Computed values

Formula & Space group & System & Functional & Remark & Result \\
\hline
triclinic C₁₄H₁₄Br₂N₂OZn & P-1 & - & r²SCAN+D3(BJ) & doubtful: the cell isn't fully relaxed & mh* (harmonic average over directions) 2.339 m0 \\
tetragonal Pt₄NiAg & P4/mmm & spin-polarized, FM & PBEsol & - & density of states within about 0.4 eV of the Fermi energy 1.211 states/eV per atom; spin polarization P close to the Fermi level -13.78 %; largest atomic spin magnetic moment 0.697 μB \\